Calculated properties

Formula, System, Functional, Remark, ⁶⁷Zn quadrupole coupling C_Q (eQV_zz/h) [MHz], EFG asymmetry parameter η
low-density amorphous InGaZnO₄ (5.24 g/cm³), "Zn atom (bonded to 4 O; 2.67 Å from the defect) at an O vacancy (charge +2; the missing O was bonded to 1 In, 1 Ga and 1 Zn; nearest metals In at 2.5 Å, Zn at 2.7 Å, Ga at 2.8 Å, Zn at 3.0 Å and In at 3.1 Å)", DFT (r2SCAN), such values missed their lab check; a learned potential made the glass, 20.7, 0.60